When the gas-phase ligand exchange Ti(CH3)Cl3 + SiH2Cl2 → TiH(CH3)Cl2 + SiHCl3 is calculated with PBE0-D3(BJ)//ωB97X-D3(BJ) (remark: not checked against measurements), the enthalpy change of the reaction at 298 K is 99.0 kJ mol⁻¹.
When the Ir_Ti defect in rutile titanium dioxide (P4₂/mnm, #136) (total spin moment of 2 μB in the +1 charge state and 1 μB in the 0 charge state) is calculated with HSE06 + one-dimensional multiphonon theory (remark: depends on the cell's size; other routes probably dominate; depends on where the coupling is taken; such values missed their lab check badly, and real capture can be far faster), the σn(T = 300 K) for direct multiphonon capture of an electron at a defect of charge +1 is 2.6e-21 cm², the σn(T = 150 K) for direct multiphonon capture of an electron at a defect of charge +1 is 1.1e-21 cm², the σn(T = 450 K) for direct multiphonon capture of an electron at a defect of charge +1 is 8.3e-21 cm², the electron capture coefficient Cn at 300 K by direct multiphonon capture, initial charge state +1 is 3.3e-14 cm³/s and the thermal activation energy of σn near 300 K, electron capture at q = +1 is 0.06 eV.
We ran DFT-r2SCAN on O on S's site next to O on S's site in 2H-MoS2 (P63/mmc) (2H polytype, at the measured lattice, charge 0, D3h symmetry, atom: one of the defect's two O, with 3 Mo and 1 O as neighbours) and found that its single-atom spring constant k_max along the stiffest direction with all other atoms clamped is 19.4 eV/Å², its on-site force constant along the intermediate principal axis (all other atoms fixed) is 12.1 eV/Å² and its minimum principal value of the onsite force-constant tensor Φii (all other atoms clamped) is 11.9 eV/Å².
When the etch step *RuCl3 + *Cl → RuCl4(g) (the Ru is an adatom, and takes Cl from the terrace) on RuAl(110), terrace coverage 6.0 Cl/nm² (simulation cell with a 1.00 nm² cross-section parallel to the surface) is calculated with rev-vdW-DF2//r²SCAN+rVV10 (remark: not checked against measurements; a structure isn't fully relaxed; its electronic state is in doubt; r2SCAN+rVV10's magnetism here may be an artefact; the open-shell product is less sure; the saddle may be that of another motion), the overall activation energy with desorption included, taken as the largest climb from any state to a later one is 4.73 eV.
We ran rev-vdW-DF2 on r²SCAN+rVV10 geometries on the reaction Si-N + H2 → Si-H + H-N of one molecule with one Si-N bond in a-SiCN:H (21 at.% H, Si₄₆N₃₂C₂₆H₂₈) (at one 1.84 Å bond picked for a low product, with the attacked Si bonded to 1 N and 3 C, and the leaving N to 3 Si at angles of 84° and 132° to the bond) (remark: barely checked against measurements; the glass is a bond-switching model; this glass's gap and easiest reactions may be those of defects; probably about 0.2 eV too low, to judge by coupled cluster on molecules) and found that its energy of the transition state with respect to the separated reactants (free molecule and glass) is 1.31 eV and its activation barrier ΔE‡ referenced to the molecule's most stable precursor state at the bond is 1.39 eV.
When solid Fe(C11H16N)2 (molecular crystal, space group P21212, 2 formula units per primitive cell) is calculated with rev-vdW-DF2 (remark: this method missed its lab check on differences between like compounds; this functional's sublimation energies depend on the pseudopotentials), the electronic energy change on sublimation (no vibrational terms) is 136.2 kJ mol⁻¹, the Δ_subH at 298 K is 132.7 kJ mol⁻¹, the E_coh (relative to isolated molecules at the in-crystal geometry) is 143.2 kJ mol⁻¹ and the intramolecular energy change on going from the crystal conformation to the relaxed gas-phase conformation is -7.1 kJ mol⁻¹.
When decomposition of Al(C₂H₅)I* to AlI* + C₂H₅* on D0₂₃-structured (I4/mmm) ZrAl₃(110) with Al termination is calculated with r²SCAN+rVV10//rev-vdW-DF2 (remark: this method puts whole depositions too far uphill), the surface reaction energy ΔE, each adsorbate in its own cell is 0.40 eV.
We ran rev-vdW-DF2 on the band of the Si-H stretch of SiH bonded to three Si (one mode per cell) at the reacting site after the step GeH3CH3(g) → GeH2CH3* + H* (at the two atoms of one dimer (bare Si and bare Si)) on clean Si(001)-(2×1) surface (cell covering 2.4 square nanometres) (remark: the product may have lower forms) and found that its harmonic frequency is 2075 cm^-1.
We ran transition-state theory on HSE06-D3(BJ)//r²SCAN+rVV10 on the etch step PF3(g) → F (on 2 Hf) + PF2 (on 1 Hf and 1 O), with the surface's Hf-O parted (PF3 breaking its P-F bond) on adsorbate-free m-HfO₂(001) (simulation cell with a 1.06 nm² cross-section parallel to the surface) (remark: not checked against measurements; the surface is metastable, as it has a lower form) and found that its log10 of the kinetic constant in s⁻¹ for the adsorbed molecule passing over the barrier at 25 °C is 11.4, its log10 of the kinetic constant in s⁻¹ for the adsorbed molecule passing over the barrier at 250 °C is 11.7 and its log10 of the kinetic constant in s⁻¹ for the adsorbed molecule passing over the barrier at 600 °C is 11.9.
We ran PBEsol on r²SCAN geometries on a primary knock-on silicon atom in disilicon dinitride oxide (sinoite-type, c < b < a setting, N_3O_1 site, 200-atom supercell, 0 K, PKA direction ~3° from [1̄00], 15° from a nearest-neighbour bond direction, impact parameter 0.2 Å to the Si atom 3.1 Å ahead, one run with a 27.1 eV PKA) (remark: not checked against measurements) and found that its highest potential energy of any trajectory frame, referenced to the ideal crystal is 19.85 eV.
When the P21/c monoclinic phase of HfO₂ with Ho dopants at 18.8% of cation sites and charge-neutralizing O vacancies at 4.69% of sites (zero pressure, one Hf₂₆Ho₆O₆₁ SQS) is calculated with DFT-PBEsol (remark: not checked against measurements), the shortest axis of the pseudocubic unit cell is 5.171 Å, the pseudocubic lattice parameter bpc, with apc ≤ bpc ≤ cpc is 5.198 Å and the length of the longest pseudocubic cell edge is 5.313 Å.
We ran DFT-HSE06 on P on Si's site next to a vacancy of C in 3C-SiC (F-43m) (3C polytype, charge 0, spin 1/2, about Cs symmetry, nucleus: Si with 4 C at 1.88 to 1.89 Å, 3.05 Å from the atom with the most spin, mean of 2 alike) (remark: the isotropic part lacks core polarization) and found that its ²⁹Si Fermi contact term is -19.5 MHz and its A_dip(²⁹Si) (A∥ = A_iso + 2A_dip) is -1.64 MHz.
We ran r²SCAN on HSE06 geometries on the Hg_Al defect in wurtzite aluminum nitride (charge 0, spin 1/2, about C3v symmetry, nucleus: N with 4 Al at 1.91 to 1.92 Å, 5.25 Å from the atom with the most spin) (remark: in a test radical the isotropic part was over 25% off the all-electron value) and found that its ¹⁴N isotropic hyperfine coupling constant is 5.83 MHz and its axial part b of the ¹⁴N hyperfine interaction (A∥ = a_iso + 2b) is 1.62 MHz.
We ran ωB97X-D3(BJ) on the product complex of the gas-phase silylation Cu(iPr-amd) + Si2Cl6 → Cu(SiCl3) + SiCl3N(C(CH3)(NCH(CH3)2))(CH(CH3)2) (singlet; iPr-amd: N,N'-diisopropylacetamidinate) and found that its interatomic distance R(Cu-N) for the bond cleaved during the reaction is 3.02 Å, its Mayer bond order of the Cu–N bond broken in the reaction is 0.00, its length of the Si-Si bond cleaved in the reaction is 4.48 Å, its Mayer bond order of the Si-Si bond cleaved in the reaction is 0.00, its Cu-Si bond distance (bond that forms during the reaction) is 2.24 Å and its Mayer bond order of the Cu–Si bond formed in the reaction is 0.99.
When the band of the Ge-H stretch of GeH bonded to B and two Ge (one mode per cell) at the reacting site after the step BH3(g) → BH2* + H* (at the two atoms of one dimer (bare Ge and bare Ge)) on clean Ge(001)-2×1 (2.6 nm² cell) is calculated with r²SCAN+rVV10 (remark: not checked against measurements; other bonds also changed, which the equation doesn't show; the product may have lower forms), the IR intensity per cell with the field normal to the surface is 14 km/mol.
We ran PBEsol ΔSCF on r²SCAN geometries on Sn on Al's site in rhombohedral LaAlO3 (R-3c) (charge -1, atom: Sn with 6 O at 2.11 to 2.20 Å, part of the defect) (remark: such values missed their lab check, which had only other elements) and found that its Sn 3d core-level shift with respect to Sn_Al in the +1 charge state is -1.64 eV.
We ran DFT-PBEsol on Mg on the Ni site at the (011) twin boundary in MnP-type NiSi (solute concentration per unit boundary area: 1.51 nm⁻²) (remark: not checked against measurements) and found that its minimum E_seg with respect to an equivalent bulk NiSi site (negative if bound) is -0.79 eV.
We ran DFT-PBEsol on scandium and phosphorus co-doped tetragonal-phase HfO₂ (P42/nmc), at 3.12% and 3.12% of cation sites, respectively (zero pressure, one Hf₃₀ScPO₆₄ SQS) (remark: not checked against measurements) and found that its computed energy gap (counting any defect levels) is 4.48 eV.
When a Si dangling bond (backed by two Si and one O) with added O near the interface of SiO2 on Si0.75Ge0.25(001) strained to Si (located in Si₀.₇₅Ge₀.₂₅, interface 2 at a distance of 0.8 Å) is calculated with DFT-HSE06 (remark: one site in one model; one charge is only metastable; a lower structure may be missing; the passivant also bonds to other atoms; this method missed its lab check), the (+1/0) charge transition level above the VBM of Si₀.₇₅Ge₀.₂₅ is -0.11 eV.
We ran HSE06 on r²SCAN geometries on an O atom (bonded to 2 In and 1 Ga; 2.85 Å from the defect) at interstitial H (charge +1; as a hydroxyl; nearest metals Ga at 2.4 Å, Ga at 2.6 Å, Ga at 2.8 Å, In at 3.1 Å and Zn at 3.1 Å) in amorphous In-Ga-Zn oxide (In:Ga:Zn = 2:1:1) (remark: such values missed their lab check; a learned potential made the glass) and found that its electric quadrupole coupling constant C_Q of the O-17 nucleus is 5.75 MHz.
We ran rev-vdW-DF2 on CH₃CH₂OH* → CH₃CHOH* + H* on Cp-precovered Ru(0001) (1.9 Cp/nm²) (1.59 nm² of surface per periodic cell) (remark: this method missed its lab check on clean surfaces' barriers; any barrier to entering the layer is left out) and found that its transition-state energy relative to the gas-phase reactant is 0.03 eV.
When Au_W substitutional defect in amorphous WSi₂ (averaged over sites) is calculated with DFT-r2SCAN (remark: not checked against measurements; a learned potential made the glass; sites were chosen for an easy hop of the host's atom), the vacancy-mediated migration barrier into an adjacent W vacancy is 0.91 eV.
We ran rev-vdW-DF2 on the band of the symmetric Ti-O stretch of OH bonded to three Ti (mixed with the Ti-O stretch of O bonded to three Ti; the higher in wavenumber of 2 such; 3 modes per cell) on TiN(111) with 1 ML O in the next-layer N positions and H on one third of the O (cell covering 0.9 square nanometres) (remark: such values missed their lab check in r2SCAN+rVV10; an idealized termination) and found that its ω_harm (intensity-weighted mean) is 485 cm^-1.
When the reaction ZrBr* + F* + HBr(g) → ZrBr2* + HF(g) at a top Zr atom (originally bonded to 6 F; already out on the surface, 6.4 Å from its lattice site) on fluorinated (1̄11) facet of m-ZrO₂ carrying 18.0 F per square nanometre (on a reconstructed surface, cell area 1.33 nm²) is calculated with rev-vdW-DF2//r²SCAN+rVV10 (remark: not checked against measurements; the surface has many rebuilt forms, and lower ones may exist; the surface is metastable, as it has a lower form), the ΔE of ligand uptake is 0.27 eV.